{"formula": "interstitial C near the interface of SiO₂ with the polar 4H-SiC faces, (0001) and (000-1)", "case": "Si face ((0001)) of 4H-SiC under SiO₂, 0.5 Å into the 4H-SiC from interface 1, q = +2: bonded to 2 C + 1 Si, q = -2: bonded to 1 C + 3 Si", "xc": "HSE06", "remark": "one site in one model", "net spin polarization N↑ − N↓ in charge state +2 [Bohr magnetons]": 0.00, "d(C–C), shortest bond of the C atom, q = +2 [Å]": 1.47, "atomic charge of C in the intrinsic atomic orbital basis, charge state +2 [e]": -0.10}
{"formula": "O vacancy with added NH near the interface of amorphous SiO₂ on amorphous InGaZnO₄", "case": "3.3 Å into the a-InGaZnO₄ from interface 1", "xc": "HSE06", "remark": "one site in one model; the passivant doesn't stay bonded at the defect", "net spin polarization N↑ − N↓ in charge state +2 [Bohr magnetons]": 0.00}